Calculated properties

DFT-r2SCAN predicts that BaMnP2Se8 in P-3 has a total magnetic moment per atom of 0.25 Bohr magnetons per atom. rVV10+SOC gives GeTiTe$_3$ in R$\bar{3}$, no. 148 a total magnetic moment per atom of 0.04 Bohr magnetons per atom. BEEF-vdW gives W$_2$Mo$_2$Co in Cm, no. 8 a total magnetic moment per atom of 0.37 Bohr magnetons per atom. DFT-r2SCAN gives the (110) surface of VCrMnSi in F$\bar{4}$3m, no. 216 (thickness t = 4.0 Å) (remark: doubtful) a total magnetic moment per atom of 0.93 Bohr magnetons per atom. DFT-PBEsol gives U$_2$Pt$_2$In in P4$_2$/mnm, no. 136 a total magnetic moment per atom of 0.62 Bohr magnetons per atom. DFT-HSE06 predicts that the (100) surface of CoNi$_4$ in I4/m, no. 87 (thickness t = 8.2 Å) has a total magnetic moment per atom of 1.12 Bohr magnetons per atom. DFT-r2SCAN predicts that Dy3PdIn5 in P-62m has a total magnetic moment per atom of 1.59 Bohr magnetons per atom. SOGGA gives EuS$_2$ in Immm, no. 71 a total magnetic moment per atom of 2.00 Bohr magnetons per atom. DFT-PBEsol gives La3Mn4Sn4 in Immm (remark: not the ground state) a total magnetic moment per atom of 1.31 Bohr magnetons per atom. DFT-HSE06 predicts that the (101) surface of Fe$_8$Si in I4/mmm, no. 139 (thickness t = 12.5 Å) has a total magnetic moment per atom of 2.51 Bohr magnetons per atom. DFT-PBEsol predicts that Pt$_6$Ni$_5$P in Immm, no. 71 has a total magnetic moment per atom of 0.32 Bohr magnetons per atom. DFT-r2SCAN gives the (11$\bar{2}$0) surface of FeCoPt in P$\bar{6}$m2, no. 187 (thickness t = 10.2 Å) a total magnetic moment per atom of 1.78 Bohr magnetons per atom. DFT-PBEsol gives a (0001)-oriented slab of Fe$_7$Ni$_2$ (approximately 7 Å thick, {111} in cubic notation, with cobalt replacing the outermost iron) a total magnetic moment per atom of 2.04 Bohr magnetons per atom. WC gives the (100) surface of CoPt$_3$ in I4/mmm, no. 139 (thickness t = 3.8 Å) a total magnetic moment per atom of 0.77 Bohr magnetons per atom. DFT-r2SCAN predicts that Ni$_5$Au in Cmmm, no. 65 has a total magnetic moment per atom of 0.61 Bohr magnetons per atom. DFT-HSE06 gives the (100) surface of Fe8Co2Si in C2/m (20.6 Å film) a total magnetic moment per atom of 2.39 Bohr magnetons per atom. DFT-PBEsol gives Mo$_4$CrW$_3$Mn$_4$Al$_4$ in P$\bar{4}$3m, no. 215 (remark: not the ground state) a total magnetic moment per atom of 0.44 Bohr magnetons per atom. DFT-PBEsol predicts that the (110) surface of D03 Mg$_3$Tb (thickness t = 5.1 Å) has a total magnetic moment per atom of 1.48 Bohr magnetons per atom. HSE12s predicts that a (11$\bar{2}$0)-oriented slab of BaLa$_3$ (≈11 Å thick, Ba → Eu substitution at the outermost Ba sites) has a total magnetic moment per atom of 0.67 Bohr magnetons per atom. r2SCAN+rVV10 gives Mn$_3$FeB$_4$ in Pm, no. 6 a total magnetic moment per atom of 1.02 Bohr magnetons per atom. DFT-PBEsol predicts that YFe$_2$Ge$_2$ in I4/mmm, no. 139 has a total magnetic moment per atom of 0.24 Bohr magnetons per atom. DFT-PBEsol predicts that the (100) surface of MnAuZn2 in I-4m2 (6.0 Å film) has a total magnetic moment per atom of 0.96 Bohr magnetons per atom. DFT-PBEsol gives the (110) surface of Ca$_3$FeN$_3$ in Cmcm, no. 63 (thickness t = 12.8 Å) a total magnetic moment per atom of 0.36 Bohr magnetons per atom. optB88-vdW+U predicts that Be6Mn8Si6O24SeS in P23 (remark: not the ground state) has a total magnetic moment per atom of 0.87 Bohr magnetons per atom.